Calculated properties

We ran DFT (r2SCAN) on Zr2NiN in Cmcm and found that its bulk modulus is 183 GPa.
When orthorhombic Al1 Ga1 Pt4 in Cmcm, orthorhombic is calculated with DFT (r2SCAN), the interband ε2 (3 eV) is 13 and the interband ε2 (5 eV) is 7.3.
When monoclinic As4 Ba3 Si2 in C2/c, monoclinic is calculated with r²SCAN + SOC, the valence spin splitting is 0.00 meV, the valence spin splitting coefficient α is 0.00 eV Å, the conduction spin splitting is 0.00 meV and the conduction spin splitting coefficient α is 0.00 eV Å.
When monoclinic Br6 Cs1 Tc1 in C2/m, monoclinic is calculated with r²SCAN+rVV10, the mean Bader basin volume (Cs) is 37.6 Å³, the mean Bader basin volume (Tc) is 13.5 Å³ and the mean Bader basin volume (Br) is 34.5 Å³.
When tetragonal Cr1 N1 Ti1 in P4/nmm, tetragonal is calculated with DFT (r2SCAN) (remark: metallic, and in good metals electrons carry most of the heat), the bulk over shear modulus is 1.20, the longitudinal sound speed is 8.26 km/s, the transverse sound speed is 5.19 km/s, the mean sound speed is 5.72 km/s, the Debye temperature is 772 K and the minimum lattice thermal conductivity is 2.1 W/(m K).
We ran DFT (r2SCAN) on BaMg2F6 in P4/mmm and found that its elastic constant (C11) is 137 GPa, its elastic constant (C12) is 36.8 GPa, its elastic constant (C13) is 66.2 GPa, its elastic constant (C33) is 103 GPa, its elastic constant (C44) is 20.8 GPa and its elastic constant (C66) is 45.4 GPa.
When Zr4RhPt in Cmmm is calculated with DFT (r2SCAN), the field gradient Vzz (Rh) is -5.53 ×10²¹ V/m² and the field gradient's asymmetry (Rh) is 0.07.
When tetragonal Ga1 Ge1 Nb4 in P4/mcc, tetragonal is calculated with DFT (r2SCAN), the permittivity at 633 nm (ε1) is 2.3 and the permittivity at 633 nm (ε2) is 24.
We ran DFT (r2SCAN) on tetragonal Au1 Fe1 Ni6 in P4/mmm, tetragonal and found that its states at Fermi level with spin-orbit coupling is 0.77 per eV per atom.
We ran r²SCAN+rVV10 on rhombohedral Ba1 Ca1 Cu1 Ga1 in R3m, rhombohedral and found that its quadrupole coupling size (Ca) is 1.50 MHz, its highest NQR line (Ca) is 0.322 MHz, its field gradient Vzz (Cu) is 6.29 ×10²¹ V/m², its field gradient's asymmetry (Cu) is 0.00, its quadrupole coupling size (Cu) is 33.5 MHz and its highest NQR line (Cu) is 16.7 MHz.
When the 151Eu Mössbauer parameters of trigonal Be2 Eu1 P2 in P-3m1, trigonal is calculated with DFT (r2SCAN), the isomer shift against EuF3 (Eu) is -8.3 mm/s, the quadrupole coupling (Eu) is -7.22 mm/s, the field gradient Vzz (Eu) is -5.74 ×10²¹ V/m² and the field gradient's asymmetry (Eu) is 0.00.
We ran DFT (r2SCAN) on Sc2InC in R-3m and found that its permittivity at 633 nm (ε1) is 3.3 and its permittivity at 633 nm (ε2) is 12.